DFT (PBE) gives the (010) surface plane of Fe₃CoPtNi (space group #38) (3.7 Å thin film) a work function of 4.73 eV. revPBE+D3(BJ) gives the (010) surface plane of ordered Ba₀.₅Sr₀.₅ (space group #65) (6.7 Å thin film) a work function of 2.40 eV.